MgO₆PbSc₂ (Imm2) by SevenNet-l3i5+D3(BJ) (machine-learned potential) → bulk modulus B0 138 GPa
BaCaHf₂O₆ (Pm) by SevenNet-l3i5 (machine-learned potential) → bulk modulus B0 143 GPa
AlHf₂Zr₃ (R32) by PET-OMat-S (machine-learned potential) → bulk modulus B0 92 GPa
Cu3Au-type MnNi₃ by SevenNet-l3i5 (machine-learned potential) → bulk modulus B0 181 GPa
alpha-Cr by DFT-LDA (remark: doubtful) → bulk modulus B0 314 GPa; vs observed: bulk modulus 160 GPa (bcc)
BaSrNb2O6 (P4/mmm) by SevenNet-l3i5 (machine-learned potential) → bulk modulus B0 168 GPa
HfVGe2 (R-3m) by PET-OMat-S (machine-learned potential) → bulk modulus B0 131 GPa
AsIn₄P₂Sb (P4̄2m) by GGA-PBEsol → bulk modulus B0 56 GPa